r²SCAN + Landauer transport run on bcc Mo Σ3(110) twist GB with Cl solute, substituting for Mo, 4.75 solute atoms per nm² (remark: this method missed its lab check on pure metals' clean boundaries; may not be converged) finished: RA_doped − RA_clean = 0.366 fΩ m², specific resistance = 1.13 fΩ m², average probability of electron reflection = 56.6 %, area-normalised Landauer conductance, G/A = 0.5025 ×10¹⁵ S/m²